formula & space group & case & functional & remark & total-energy difference E − E_I4/mmm [meV/atom] \\
\hline
CsAgO & I4/mmm & started as I-4m2 & MACE-MPA-0 (machine-learned potential) & - & 0.00 \\
Ta2O5 & Pbam & - & DFT-PBE & - & -53.32 \\
Fe2Ni & Fd-3m & - & MACE-MPA-0 (machine-learned potential) & - & 193.6 \\
copper & Cmcm & - & WC & doubtful: it includes the strain energy of another functional's geometry & 114.7 \\
fcc Ca & Fm-3m & - & PBE+D3 & doubtful: it includes the strain energy of another functional's geometry & -6.08 \\
cobalt & Cmcm & - & EAM (force field) & - & 124.2 \\
RbAgO & I4/mmm & started as I-4 & DFT-PBEsol & - & 0.00 \\
NaAgO & I4/mmm & started as I-4m2 & MACE-MPA-0 (machine-learned potential) & - & 0.00 \\
barium peroxide & Pnma & - & DFT-PBEsol & - & 14.53 \\
NaCl-type tungsten mononitride & - & - & PET-OMAD-S (machine-learned potential) & - & 401.0 \\
mercurous iodide & F-43m & - & DFT (LDA) & doubtful: it includes the strain energy of another functional's geometry & 354.4 \\
niobium pentoxide & Pbam & - & SevenNet-l3i5 (machine-learned potential) & doubtful: it relaxed to a cell whose proportions differ from the given one's by over 8% & -56.40 \\
vanadium dioxide & I4_1/amd & - & MS2 & doubtful: it includes the strain energy of another functional's geometry & 13.82 \\
RbCuO & I4/mmm & initial symmetry I-4m2 & DFT-PBEsol & - & 0.00 \\
H & Cmmm & - & rev-vdW-DF2 & - & 3.68 \\
Nb2S5 & Cmmm & - & RPBE & doubtful: it includes the strain energy of another functional's geometry & -22.87 \\
fluorite-type SiO2 & Fm-3m & - & PBE+D3 & doubtful: it includes the strain energy of another functional's geometry & 1204 \\
cupric oxide & P4/nmm & - & MACE-MPA-0 (machine-learned potential) & doubtful: it includes the strain energy of another functional's geometry & 13.29 \\
NaSn2 & Fd-3m & - & DFT-PBEsol & - & 156.5 \\
AgIn2 & I4/mcm & - & DFT-PBEsol & doubtful: it includes the strain energy of another functional's geometry & 65.58 \\